Simulation summary

Within r2SCAN, GaLaOS2 (Pca2_1) is found to have a C11 of 115 GPa, a C12 of 40.5 GPa, a C13 of 24.6 GPa, a C22 of 87.6 GPa, a C23 of 39.3 GPa and a C33 of 139 GPa.
PaK2F7 (C2/c) was studied in r2SCAN, where its ω_max equals 545 cm⁻¹, its mean vibrational frequency equals 227 cm⁻¹, its Debye characteristic temperature from the first moment of the phonon spectrum equals 436 K, its width of the widest forbidden frequency range between phonon bands equals 19 cm⁻¹, its vibrational zero-point energy equals 42.2 meV per atom and its cv at 298 K equals 0.500 kJ/(kg K).